Computed values

Within DFT (r2SCAN), tetragonal Ca1 Cu1 Ga2 Pt1(100) (space group P4/nmm, No. 129) (6.4 Å film) is found to have a WF of 3.93 eV.